Calculated properties

InAsSnS [R3m] / PET-OMat-S (machine-learned potential) / elastic modulus C44: 19.57 GPa / ν_VRH: 0.290 / longitudinal sound velocity vl (polycrystalline): 3.121 km/s / transverse elastic wave velocity in the polycrystal: 1.698 km/s / Debye temperature (elastic): 184.2 K
TiCo3Al2 [P4/mmm] / r2SCAN meta-GGA (remark: doubtful) / elastic modulus C44: 125.2 GPa / ν_VRH: 0.255 / longitudinal sound velocity vl (polycrystalline): 7.019 km/s / transverse elastic wave velocity in the polycrystal: 4.026 km/s / Debye temperature (elastic): 581.7 K
MgGaP [P4/nmm] / SevenNet-l3i5 (machine-learned potential) / elastic modulus C44: 16.54 GPa / ν_VRH: 0.336 / longitudinal sound velocity vl (polycrystalline): 4.749 km/s / transverse elastic wave velocity in the polycrystal: 2.362 km/s / Debye temperature (elastic): 294.0 K
Zr2CAs [P63/mmc] / SevenNet-l3i5 (machine-learned potential) / elastic modulus C44: 96.30 GPa / ν_VRH: 0.288 / longitudinal sound velocity vl (polycrystalline): 6.084 km/s / transverse elastic wave velocity in the polycrystal: 3.318 km/s / Debye temperature (elastic): 432.5 K
Ti2WNi [P4/mmm] / EAM (force field) (remark: doubtful: it relaxed to a cell whose proportions differ from the given one's by over 8%) / elastic modulus C44: 97.11 GPa / ν_VRH: 0.324 / longitudinal sound velocity vl (polycrystalline): 5.258 km/s / transverse elastic wave velocity in the polycrystal: 2.683 km/s / Debye temperature (elastic): 358.3 K
titanium orthosilicate [I-4] / SevenNet-l3i5 (machine-learned potential) / elastic modulus C44: 32.28 GPa / ν_VRH: 0.392 / longitudinal sound velocity vl (polycrystalline): 8.590 km/s / transverse elastic wave velocity in the polycrystal: 3.625 km/s / Debye temperature (elastic): 442.4 K
K3RbMgAs2 [R3m] / SevenNet-0 (machine-learned potential) / elastic modulus C44: 5.10 GPa / ν_VRH: 0.316 / longitudinal sound velocity vl (polycrystalline): 2.987 km/s / transverse elastic wave velocity in the polycrystal: 1.549 km/s / Debye temperature (elastic): 149.9 K
tetragonal palladium(II) oxide / r2SCAN meta-GGA / elastic modulus C44: 26.49 GPa / ν_VRH: 0.406 / longitudinal sound velocity vl (polycrystalline): 5.320 km/s / transverse elastic wave velocity in the polycrystal: 2.120 km/s / Debye temperature (elastic): 307.8 K